First-principles data

crystal  system  theory  remark  result
a shorted capacitor of tetragonal (P4mm) PbTiO3 (001) between V(001) electrodes  17 cation planes thick, ending in TiO2, bcc V strained to fit the film, abrupt single-domain model  r²SCAN+rVV10  not checked against measurements; the electrode is strained by up to 7.9%; carriers spilled into the film in r2SCAN+rVV10, so barriers and fields reflect a pinned band edge, not the interface  out-of-plane zero-field polarization of the structure in the film's middle 87.8 μC/cm²
(111)-oriented polar orthorhombic Hf0.5Zr0.5O2 (space group Pca2_1) between short-circuited (0001)-oriented ruthenium electrodes  6 cation planes thick, ordered alloy, hcp Ru strained to fit the film, abrupt single-domain model, polarization counted from cubic fluorite, with Nb in place of all the outermost cations and 1/2 O added for each outermost cation at its top interface, polarized away from the top interface  r²SCAN+rVV10  not checked against measurements  out-of-plane zero-field polarization of the structure in the film's middle (counted from cubic fluorite) 37.2 μC/cm²; electric displacement field in the film's middle 39.3 μC/cm²; out-of-plane strain in the film's middle (relative to the bulk at the same in-plane lattice) 0.0 %; mean out-of-plane polar cation-anion offset in the bulk 0.17 Å
(001)-oriented polar orthorhombic ZrO2 (space group Pca2_1) between short-circuited (0001)-oriented zirconium electrodes  8-cation-layer monodomain film, sharp interfaces, hcp Zr electrodes strained to the film lattice, P referenced to cubic fluorite  r²SCAN+rVV10  not checked against measurements; the electrode is strained by up to 6.2%; an electrode reconstructed  out-of-plane zero-field polarization of the structure in the film's middle (counted from cubic fluorite) 53.7 μC/cm²; electric displacement field in the film's middle 54.2 μC/cm²; out-of-plane strain in the film's middle (relative to the bulk at the same in-plane lattice) 0.2 %
W(110)/Hf0.5Zr0.5O2(100)/W(110) heterostructure in short circuit with Hf0.5Zr0.5O2 in the P42/nmc phase  8 cation planes thick, ordered alloy, clamped to the polar phase's lattice, pseudocubic indices, fourfold axis in the plane along the polar phase's long axis, bcc W strained to fit the film, abrupt single-domain model  r²SCAN+rVV10  not checked against measurements  out-of-plane zero-field polarization of the structure in the film's middle (counted from cubic fluorite) 1.8 μC/cm²; electric displacement field in the film's middle 1.9 μC/cm²; out-of-plane strain in the film's middle (relative to the bulk at the same in-plane lattice) 0.1 %
a shorted capacitor of wurtzite Al0.75Sc0.25N (0001) between Ta-ended TaC(111) electrodes  8 cation planes thick, ordered alloy with zigzag chains of the rarer cation, rock-salt TaC strained to fit the film, abrupt single-domain model  r²SCAN+rVV10  not checked against measurements  out-of-plane zero-field polarization of the structure in the film's middle (counted from the layered hexagonal structure) 113.1 μC/cm²; electric displacement field in the film's middle 110.6 μC/cm²; out-of-plane strain in the film's middle (relative to the bulk at the same in-plane lattice) -0.6 %; mean out-of-plane polar cation-anion offset in the bulk 0.55 Å
short-circuited Cu(111)/wurtzite Al0.75Y0.25N(0001)/Cu(111) capacitor  film: 8 cation layers, single domain, alloy ordering: zigzag minority-cation chains, electrodes: FCC Cu strained to film, interfaces: abrupt  r²SCAN+rVV10  not checked against measurements  out-of-plane zero-field polarization of the structure in the film's middle (counted from the layered hexagonal structure) 115.1 μC/cm²; electric displacement field in the film's middle 115.4 μC/cm²; out-of-plane strain in the film's middle (relative to the bulk at the same in-plane lattice) 0.1 %; mean out-of-plane polar cation-anion offset in the bulk 0.57 Å
shorted capacitor of wurtzite Al0.67Sc0.33N (0001) on Pt(111) and under Al(111)  8 cation planes thick, ordered alloy with zigzag chains of the rarer cation, fcc Pt and fcc Al strained to fit the film, abrupt single-domain model, polarized away from the top interface  r²SCAN+rVV10  not checked against measurements; an electrode reconstructed  out-of-plane zero-field polarization of the structure in the film's middle (counted from the layered hexagonal structure) 113.0 μC/cm²; electric displacement field in the film's middle 116.4 μC/cm²; out-of-plane strain in the film's middle (relative to the bulk at the same in-plane lattice) 0.7 %
ferroelectric orthorhombic (Pca2_1) HfO2(001) sandwiched between short-circuited Si-terminated MoSi2(001) electrodes  8 cation planes thick, tetragonal MoSi2 strained to fit the film, abrupt single-domain model, polarization counted from cubic fluorite  r²SCAN+rVV10  not checked against measurements  out-of-plane zero-field polarization of the structure in the film's middle (counted from cubic fluorite) 62.7 μC/cm²; electric displacement field in the film's middle 64.5 μC/cm²; out-of-plane strain in the film's middle (relative to the bulk at the same in-plane lattice) -0.4 %; mean out-of-plane polar cation-anion offset in the bulk 0.29 Å
wurtzite-structured AlN(0001) thin film with rhenium (0001) top and bottom electrodes shorted together  8 cation planes thick, hcp Re strained to fit the film, abrupt single-domain model  r²SCAN+rVV10  not checked against measurements  out-of-plane zero-field polarization of the structure in the film's middle (counted from the layered hexagonal structure) 135.8 μC/cm²; electric displacement field in the film's middle 136.4 μC/cm²; out-of-plane strain in the film's middle (relative to the bulk at the same in-plane lattice) 0.0 %; mean out-of-plane polar cation-anion offset in the bulk 0.59 Å
a shorted capacitor of tetragonal (P4mm) KNbO3 (001) between Ag(001) electrodes  17 cation planes thick, ending in NbO2, fcc Ag strained to fit the film, abrupt single-domain model, polarity named as it started  r²SCAN+rVV10  not checked against measurements; the film lost most of its polarization as it relaxed; carriers spilled into the film in r2SCAN+rVV10, so barriers and fields reflect a pinned band edge, not the interface  out-of-plane zero-field polarization of the structure in the film's middle 9.3 μC/cm²
tetragonal PbTiO3(001) thin film (space group P4mm) with palladium (001) top and bottom electrodes shorted together  17 cation planes thick, ending in PbO, fcc Pd strained to fit the film, abrupt single-domain model  r²SCAN+rVV10  not checked against measurements  out-of-plane zero-field polarization of the structure in the film's middle 81.8 μC/cm²; electric displacement field in the film's middle 80.4 μC/cm²; out-of-plane strain in the film's middle (relative to the bulk at the same in-plane lattice) -1.2 %; mean out-of-plane polar cation-anion offset in the bulk 0.41 Å
short-circuited Pt(111)/wurtzite Al0.67Sc0.33N(0001)/Pt(111) capacitor  8 cation planes thick, ordered alloy with zigzag chains of the rarer cation, fcc Pt strained to fit the film, abrupt single-domain model, with 2/3 N added for each outermost cation at its top interface, polarized away from the top interface  r²SCAN+rVV10  not checked against measurements; an electrode reconstructed  out-of-plane zero-field polarization of the structure in the film's middle (counted from the layered hexagonal structure) 105.5 μC/cm²; electric displacement field in the film's middle 104.9 μC/cm²; out-of-plane strain in the film's middle (relative to the bulk at the same in-plane lattice) -0.1 %
wurtzite-type Al0.67Sc0.33N(0001) capacitor with N-terminated TiN(111) electrodes at zero bias  8 cation layers thick, ordered alloy with minority cations in zigzag chains, rock-salt TiN strained to match the film, abrupt interfaces, single domain  r²SCAN+rVV10  not checked against measurements; the electrode is strained by up to 5.6%  out-of-plane zero-field polarization of the structure in the film's middle (counted from the layered hexagonal structure) 106.1 μC/cm²; electric displacement field in the film's middle 106.2 μC/cm²; out-of-plane strain in the film's middle (relative to the bulk at the same in-plane lattice) 0.1 %
metal–ferroelectric–metal stack (P4mm PbTiO3 (001) film, IrAl (001) electrodes with Ir termination, short-circuited)  16 cation planes thick, ending in TiO2 below and PbO above, CsCl-type IrAl strained to fit the film, abrupt single-domain model, polarized toward the top interface  r²SCAN+rVV10  not checked against measurements; the electrode is strained by up to 8.3%  out-of-plane zero-field polarization of the structure in the film's middle 91.9 μC/cm²; electric displacement field in the film's middle 91.8 μC/cm²; out-of-plane strain in the film's middle (relative to the bulk at the same in-plane lattice) 0.0 %
(001)-oriented polar orthorhombic Hf0.5Zr0.5O2 (space group Pca2_1) between short-circuited (111)-oriented copper electrodes  ferroelectric: ordered alloy, 8 cation layers, single domain, electrodes: FCC Cu strained to the ferroelectric, interfaces: abrupt, polarization reference: cubic fluorite  r²SCAN+rVV10  not checked against measurements  out-of-plane zero-field polarization of the structure in the film's middle (counted from cubic fluorite) 62.1 μC/cm²; electric displacement field in the film's middle 63.3 μC/cm²; out-of-plane strain in the film's middle (relative to the bulk at the same in-plane lattice) -0.4 %; mean out-of-plane polar cation-anion offset in the bulk 0.29 Å
a shorted capacitor of polar (Pca21) Hf0.5Zr0.5O2 (001) between Mo(110) electrodes  8 cation planes thick, ordered alloy, bcc Mo strained to fit the film, abrupt single-domain model, polarization counted from cubic fluorite, with 1/2 O added and 1/2 H added for each outermost cation at its top interface, polarized away from the top interface  r²SCAN+rVV10  not checked against measurements  out-of-plane zero-field polarization of the structure in the film's middle (counted from cubic fluorite) 52.2 μC/cm²; electric displacement field in the film's middle 51.2 μC/cm²; out-of-plane strain in the film's middle (relative to the bulk at the same in-plane lattice) 0.0 %; mean out-of-plane polar cation-anion offset in the bulk 0.29 Å
wurtzite-type AlN(0001) capacitor with Ti-terminated TiN(111) electrodes at zero bias  thickness 12 cation planes, B1-TiN strained in plane to the ferroelectric, atomically sharp interfaces, monodomain  r²SCAN+rVV10  not checked against measurements  out-of-plane zero-field polarization of the structure in the film's middle (counted from the layered hexagonal structure) 135.8 μC/cm²; out-of-plane strain in the film's middle (relative to the bulk at the same in-plane lattice) 0.0 %; mean out-of-plane polar cation-anion offset in the bulk 0.59 Å
shorted SrIrO3(001)/KNbO3(001)/SrIrO3(001) MFM stack (tetragonal P4mm ferroelectric, SrO electrode termination)  film: 17 cation layers, termination: NbO2, electrodes: SrIrO3 (cubic perovskite) strained to the film, model: abrupt single-domain  r²SCAN+rVV10  not checked against measurements; carriers spilled into the film in r2SCAN+rVV10, so barriers and fields reflect a pinned band edge, not the interface  out-of-plane zero-field polarization of the structure in the film's middle 27.4 μC/cm²
short-circuited TiN(111)/ZrO2(001)/TiN(111) capacitor with a polar Pca2_1 film and Ti-terminated electrodes  4 cation planes thick, rock-salt TiN strained to fit the film, abrupt single-domain model, polarization counted from cubic fluorite, polarity named as it started  r²SCAN+rVV10  not checked against measurements; rough, as the film has no bulk-like middle; the film distorted out of its phase  out-of-plane zero-field polarization of the structure in the film's middle (counted from cubic fluorite) 25.6 μC/cm²; out-of-plane strain in the film's middle (relative to the bulk at the same in-plane lattice) 0.9 %
a shorted capacitor of wurtzite Ga0.67Sc0.33N (0001) between Al(111) electrodes  8 cation planes thick, ordered alloy with zigzag chains of the rarer cation, fcc Al strained to fit the film, single domain  r²SCAN+rVV10  not checked against measurements; an electrode reconstructed; an interface reacted  out-of-plane zero-field polarization of the structure in the film's middle (counted from the layered hexagonal structure) 116.8 μC/cm²; electric displacement field in the film's middle 117.6 μC/cm²; out-of-plane strain in the film's middle (relative to the bulk at the same in-plane lattice) 0.2 %
short-circuited Mo(110)/wurtzite Al0.67Sc0.33N(0001)/Mo(110) capacitor  8 cation planes thick, ordered alloy with zigzag chains of the rarer cation, bcc Mo strained to fit the film, abrupt single-domain model, with 1 N added for each outermost cation at its top interface, polarized away from the top interface  r²SCAN+rVV10  not checked against measurements; an electrode reconstructed  out-of-plane zero-field polarization of the structure in the film's middle (counted from the layered hexagonal structure) 101.7 μC/cm²; electric displacement field in the film's middle 99.4 μC/cm²; out-of-plane strain in the film's middle (relative to the bulk at the same in-plane lattice) -0.5 %
shorted SrRuO3(001)/BaTiO3(001)/SrRuO3(001) MFM stack (tetragonal P4mm ferroelectric, SrO electrode termination)  film: 21 cation layers, termination: TiO2, electrodes: SrRuO3 (cubic perovskite) strained to the film, model: abrupt single-domain  r²SCAN+rVV10  not checked against measurements  out-of-plane zero-field polarization of the structure in the film's middle 25.0 μC/cm²; electric displacement field in the film's middle 23.9 μC/cm²; out-of-plane strain in the film's middle (relative to the bulk at the same in-plane lattice) -0.8 %; mean out-of-plane polar cation-anion offset in the bulk 0.14 Å
short-circuited TiN(111)/Hf0.5Zr0.5O2(001)/TiN(111) capacitor with a polar Pca2_1 film and Ti-terminated electrodes  8 cation planes thick, ordered alloy, rock-salt TiN strained to fit the film, abrupt single-domain model, polarization counted from cubic fluorite, with 1/2 O removed for each outermost cation at its top interface, polarized away from the top interface  r²SCAN+rVV10  not checked against measurements; the film became distorted at an interface  out-of-plane zero-field polarization of the structure in the film's middle (counted from cubic fluorite) 47.4 μC/cm²; electric displacement field in the film's middle 46.0 μC/cm²; out-of-plane strain in the film's middle (relative to the bulk at the same in-plane lattice) 0.3 %; mean out-of-plane polar cation-anion offset in the bulk 0.29 Å
tetragonal PbTiO3(001) thin film (space group P4mm) with platinum (001) top and bottom electrodes shorted together  17 cation planes thick, ending in PbO, fcc Pt strained to fit the film, abrupt single-domain model, with Ca in place of all the outermost cations at its top interface, polarized away from the top interface  r²SCAN+rVV10  not checked against measurements  out-of-plane zero-field polarization of the structure in the film's middle 83.4 μC/cm²; electric displacement field in the film's middle 82.4 μC/cm²; out-of-plane strain in the film's middle (relative to the bulk at the same in-plane lattice) -1.1 %; mean out-of-plane polar cation-anion offset in the bulk 0.41 Å
(001)-oriented polar orthorhombic HfO2 (space group Pca2_1) between short-circuited (111)-oriented silver electrodes  8 cation layers thick, fcc Ag strained to match the film, abrupt interfaces, single domain, polarization referenced to cubic fluorite  r²SCAN+rVV10  not checked against measurements  out-of-plane zero-field polarization of the structure in the film's middle (counted from cubic fluorite) 54.2 μC/cm²; electric displacement field in the film's middle 53.3 μC/cm²; out-of-plane strain in the film's middle (relative to the bulk at the same in-plane lattice) -0.1 %; mean out-of-plane polar cation-anion offset in the bulk 0.29 Å
shorted SrNbO3(001)/PbTiO3(001)/SrNbO3(001) MFM stack (tetragonal P4mm ferroelectric, SrO electrode termination)  film: 17 cation layers, termination: TiO2, electrodes: SrNbO3 (cubic perovskite) strained to the film, model: abrupt single-domain  r²SCAN+rVV10  not checked against measurements; carriers spilled into the film in r2SCAN+rVV10, so barriers and fields reflect a pinned band edge, not the interface  out-of-plane zero-field polarization of the structure in the film's middle 75.7 μC/cm²
ferroelectric orthorhombic (Pca2_1) ZrO2(111) sandwiched between short-circuited Si-terminated NiSi2(111) electrodes  film thickness 6 cation planes, fluorite-structured NiSi2 strained in-plane to match the film, atomically sharp interfaces, single-domain state, P measured from cubic fluorite  r²SCAN+rVV10  not checked against measurements; the electrode is strained by up to 5.6%  out-of-plane zero-field polarization of the structure in the film's middle (counted from cubic fluorite) 37.1 μC/cm²; electric displacement field in the film's middle 38.5 μC/cm²; out-of-plane strain in the film's middle (relative to the bulk at the same in-plane lattice) 0.0 %
a shorted capacitor of tetragonal (P4mm) BaTiO3 (001) between Rh-ended RhAl(001) electrodes  16 cation planes thick, ending in TiO2 below and BaO above, CsCl-type RhAl strained to fit the film, abrupt single-domain model, polarized toward the top interface  r²SCAN+rVV10  not checked against measurements; the electrode is strained by up to 5.7%  out-of-plane zero-field polarization of the structure in the film's middle 35.4 μC/cm²; electric displacement field in the film's middle 35.6 μC/cm²; out-of-plane strain in the film's middle (relative to the bulk at the same in-plane lattice) 0.1 %
CoAl(110)/wz-GaN(0001)/CoAl(110) stack in short circuit  8-cation-plane slab, CoAl in the CsCl structure epitaxially strained to the slab, atomically abrupt contacts, no domain walls  r²SCAN+rVV10  not checked against measurements  out-of-plane zero-field polarization of the structure in the film's middle (counted from the layered hexagonal structure) 135.9 μC/cm²; out-of-plane strain in the film's middle (relative to the bulk at the same in-plane lattice) 0.0 %; mean out-of-plane polar cation-anion offset in the bulk 0.64 Å
(001)-oriented polar orthorhombic Hf0.5Zr0.5O2 (space group Pca2_1) between short-circuited (111)-oriented gold electrodes  ferroelectric: ordered alloy, 8 cation layers, single domain, electrodes: FCC Au strained to the ferroelectric, interfaces: abrupt, polarization reference: cubic fluorite  r²SCAN+rVV10  not checked against measurements; an electrode reconstructed  out-of-plane zero-field polarization of the structure in the film's middle (counted from cubic fluorite) 55.9 μC/cm²; electric displacement field in the film's middle 55.9 μC/cm²; out-of-plane strain in the film's middle (relative to the bulk at the same in-plane lattice) -0.4 %
short-circuited TaC(111)/ZrO2(001)/TaC(111) capacitor with a polar Pca2_1 film and C-terminated electrodes  8-cation-layer film, NaCl-type TaC coherently strained to it, single domain, atomically abrupt interfaces, cubic fluorite as the polarization reference  r²SCAN+rVV10  not checked against measurements; an electrode reconstructed  out-of-plane zero-field polarization of the structure in the film's middle (counted from cubic fluorite) 60.1 μC/cm²; electric displacement field in the film's middle 60.1 μC/cm²; out-of-plane strain in the film's middle (relative to the bulk at the same in-plane lattice) -0.8 %
ferroelectric orthorhombic (Pca2_1) HfO2(001) sandwiched between short-circuited Co-terminated CoSi2(001) electrodes  film thickness 8 cation planes, fluorite-structured CoSi2 strained in-plane to match the film, atomically sharp interfaces, single-domain state, P measured from cubic fluorite  r²SCAN+rVV10  not checked against measurements; the electrode is strained by up to 5.6%  out-of-plane zero-field polarization of the structure in the film's middle (counted from cubic fluorite) 67.6 μC/cm²; electric displacement field in the film's middle 70.8 μC/cm²; out-of-plane strain in the film's middle (relative to the bulk at the same in-plane lattice) -0.5 %